Q: What does HSE06 on r²SCAN geometries give for an O atom (bonded to 1 Ga and 3 Zn; 3.60 Å from the defect) at an O vacancy with one H 2.8 Å away (charge -1; as H on metal; the missing O was bonded to 2 In, 1 Ga and 1 Zn; the metals nearest to the vacant site are In at 1.5 Å, In at 2.1 Å, Zn at 2.2 Å, Ga at 2.2 Å and Ga at 3.4 Å) in amorphous multicomponent oxide with In, Ga and Zn cations in a mole ratio of 3:1:2 (remark: such values missed their lab check; a learned potential made the glass; metals trap two of the electrons, and in HSE06 such forms are almost never as stable as charge +1)?
A: The C_Q(¹⁷O) is -3.22 MHz.

Task: estimate the rev-vdW-DF2//r²SCAN+rVV10 result for the reaction NH2N(CH3)2(g) → NH2* + N(CH3)2* (dissociative adsorption; NH2 goes to the In rest atom and N(CH3)2 to the In adatom) at an adatom and the nearest rest atom (bare In and bare In) on clean InN(0001)-(2×2) with In adatoms (1.30 nm² cell) (remark: r2SCAN+rVV10 missed its lab check on barriers; its electronic state is in doubt).
Answer: relative energy of the transition state (zero = separated reactants) -0.57 eV and energy barrier of the reverse step 1.84 eV

Task: estimate the TASK on r²SCAN geometries result for Ge (Fd-3m) with Zn on 0.781% of the Ge sites (3.4×10²⁰ cm⁻³) (periodic array of neutral dopants, at the undoped r2SCAN lattice, no spin-orbit coupling, conduction band edge taken at L) (remark: not checked against measurements).
Answer: number of mobile holes per impurity atom 2

Q: What does DD-PBE0 on HSE06 geometries give for Cl on O's site next to Zr on Al's site in alpha-Al2O3 (R-3c) (charge +1, spin 1/2, about C1 symmetry, nucleus: Al with 6 O at 1.84 to 2.00 Å, 3.46 Å from the atom with the most spin)?
A: The aluminum-27 nuclear quadrupole coupling eQV_zz/h is -4.86 MHz and the spin-up minus spin-down electron count in the atom's Voronoi cell is 0.005 electrons.

Q: What does r²SCAN+rVV10 give for the band of the antisymmetric deformation of CH3 bonded to N (11 modes per cell) at the reacting site after the step Mg-O-H* + Hf(NMe2)4 → Mg-O-Hf(NMe2)3* + HNMe2 (earlier: MgCp2 binds at O-H and loses Cp as CpH, then H2O replaces the grafted group's Cp with OH, releasing CpH) on alpha-cristobalite SiO2 (101) surface carrying 4.9 × 10¹⁴ single silanols/cm² (1.6 nm² cell) (remark: such values missed their lab check in r2SCAN+rVV10; the product may have lower forms)?
A: The harmonic vibrational frequency (intensity-weighted average) is 1483 cm^-1 and the ω_harm (D in place of H) is 1066 cm^-1.

Q: What does collision-limit rate theory on PBE0-D3(BJ)//ωB97X-D3(BJ) give for the exchange reaction HfHCl3(g) + BH3(g) → HfH2Cl2(g) + BH2Cl(g) (remark: not checked against measurements; no saddle was found, and the real rate may be far lower; the pair may be trapped as a complex)?
A: The upper bound on log10 k_HPL at 100 °C (k in cm³/molecule/s) is -23.7, the upper bound on log10 k_HPL at 200 °C (k in cm³/molecule/s) is -20.4, the upper bound on log10 k_HPL at 300 °C (k in cm³/molecule/s) is -18.2 and the upper bound on log10 k_HPL at 400 °C (k in cm³/molecule/s) is -16.7.

Task: estimate the TASK result for an O vacancy with added NH near the interface of monoclinic HfO2(001) on amorphous SiO2 (0.7 Å into the monoclinic HfO2 from interface 1) (remark: one site in one model; the passivant doesn't stay bonded at the defect; the same calculation in HSE06 missed its lab check).
Answer: ε(+3/+2) − E_VBM (monoclinic HfO2) 1.00 eV and ε(0/-2) − E_VBM (monoclinic HfO2) 4.61 eV

Task: estimate the optB88-vdW//rev-vdW-DF2 result for the reaction C2H5* → CH3CH* + H* on Ir(100) (remark: the same calculation in rev-vdW-DF2 missed its lab check).
Answer: intrinsic activation energy of the surface step, from the adsorbed reactant 0.19 eV